First-principles data

ωB97M-V//r²SCAN+rVV10 gives the reaction N2H4(g) → N2H3* + H* (dissociative adsorption; N2H3 goes to the Ga atom and H to the N atom) at two bonded surface atoms (bare Ga and bare N) on bare GaN(10-10) surface (1.32 nm² surface cell) (remark: not checked against measurements) an E_ads before reaction (negative = bound) of -2.11 eV and a ΔE_rxn from the separated reactants to the product of -3.18 eV. PBEsol + defect scattering theory gives Cu_i in intermetallic CuAl2 (space group I4/mcm) (remark: not checked against measurements) a direction-averaged residual resistivity per atomic percent in the dilute limit of 3.46 μΩ cm per at.%. TASK gives interstitial H near the interface of amorphous HfO2 on amorphous Al2O3 (4.5 Å into the amorphous HfO2 from interface 2, bonded to 1 O at charge +1, bonded to 2 Hf at charge -1) (remark: one site in one model; a metastable level in HSE06; the H stays a proton, with its electrons on the stack's own atoms; the same calculation in HSE06 missed its lab check) a thermodynamic transition level ε(+1/0) relative to the valence band maximum of amorphous HfO2 of 4.47 eV. ωB97M(2)//PBE0-D3(BJ) predicts that the gas-phase reaction Al(allyl)3 → Al(allyl)2 + allyl (remark: not checked against measurements) has a BDE_298 of 274.2 kJ mol⁻¹. HSE06 on r²SCAN geometries predicts that an O atom (bonded to 2 In, 1 Ga and 1 Zn; to 3 In and 1 Zn without the defect; 1.82 Å from the defect) at an O vacancy (charge +2; the missing O was bonded to 3 In and 1 Ga; nearest metals Ga at 2.1 Å, In at 2.5 Å, In at 2.5 Å, In at 2.6 Å and Zn at 2.8 Å) in amorphous oxide with a metal composition of In:Ga:Zn = 4:1:1 (remark: such values missed their lab check; a learned potential made the glass) has a ¹⁷O quadrupolar coupling constant C_Q of -2.08 MHz. r²SCAN+rVV10 gives the Ir(111) surface carrying 15.7 adsorbed chlorine atoms per nm², with no termination before adsorption (0.76 nm² surface cell) (remark: a rebuilt layer, which a real surface needn't reach; from a provisional projection) an initial mean ICOHP of intact Ir–Ir backbonds, surface Ir later bonded to 1 added Cl of -1.53 eV and a mean ICOHP per intact Ir–Ir back bond in the modified surface, surface Ir carrying 1 added Cl of -1.54 eV. PBEsol ΔSCF on r²SCAN+rVV10 geometries predicts that an O atom (in Cl2MoO; bonded to Mo, and to 2 Co of the surface) of reacted MoOCl4 (split into Cl2MoO (on Co) and 2 × Cl (on Co)) on clean Co(0001) surface (surface coverage 1.19 nm⁻²) (remark: its lab check passed, but had no case like this; other products may be lower) has an O 1s BE (vs. EF, one-point calibration to experiment) of 530.91 eV. PBEsol + Boltzmann transport with a constant mean free path predicts that L12 LuPd3 (crystal structure from r2SCAN) (remark: not checked against measurements) has a [ρ(B) − ρ(0)]/ρ(0) (orbital, B ⊥ J, mean of three axes, Bλ = 100 T nm) of 0.98 %, a [ρ(B) − ρ(0)]/ρ(0) (orbital, B ⊥ J, mean of three axes, Bλ = 1000 T nm) of 27 %, an orbital Δρ∥/ρ0 averaged over three axes at Bℓ = 100 T·nm of 0.42 % and an orbital Δρ∥/ρ0 averaged over three axes at Bℓ = 1000 T·nm of 11 %.